Simulation summary

## Ga$_2$B$_2$N$_3$Sb [R3m, No. 160]
DFT-PBEsol results
lowest optical phonon frequency at Γ (imaginary shown as negative): -87.57 cm^-1

## Y$_2$Cl$_2$IBr$_3$ [P1, No. 1]
r2SCAN+D3(BJ) results
maximum phonon frequency at Γ (simulation cell): 260.4 cm^-1
mixing enthalpy with respect to C2/m YClBr$_2$ and C2/m YClI$_2$: 2.672 meV atom⁻¹

## AlB$_4$N$_5$ [R3m, No. 160], at 5 GPa
DFT (r2SCAN) results
average volume per atom: 6.7 Å^3/atom

## Be$_3$Hg$_2$ZnS$_6$ [P3m1, No. 156]
PET-OMAD-S (machine-learned potential) results
lowest optical phonon frequency at Γ (imaginary shown as negative): 23.69 cm^-1

## GeSiC [P3m1, No. 156]
DFT (r2SCAN) results
average volume per atom: 14.0 Å^3/atom

## HgP2 [I4122]
DFT-PBEsol results
average volume per atom: 21.8 Å^3/atom

## CdI2-type HfS$_2$
M05 results
computed direct gap E$_g$,dir: 3.714 eV

## CaMn$_2$Bi$_2$ [I4/mmm, No. 139], at 0.5 GPa
DFT (r2SCAN) results
remark: without LO-TO splitting
highest Γ-point phonon frequency: 193 cm^-1

## RhPt$_3$Zn$_4$ [P4/mmm, No. 123]
DFT (r2SCAN) results
ΔH$_f$: -0.59 eV per atom

## CaPtPb$_2$O$_6$ [Cmmm, No. 65], +3% strain applied along the [100] axis
DFT (LDA) results
remark: doubtful: the average over energy may be far from the value at the Fermi level itself, and can even change the other way
DOS within ~0.2 eV of E$_F$: 0.297 states/eV per atom

## IO$_2$F [Cc, No. 9], +3% equibiaxial strain in (010), other strain components zero
rVV10 results
lowest optical phonon frequency at Γ (imaginary shown as negative): 75.68 cm^-1

## Ta$_2$NbWGe$_2$Si$_6$ [I4mm, No. 107]
DFT (r2SCAN) results
average volume per atom: 14.7 Å^3/atom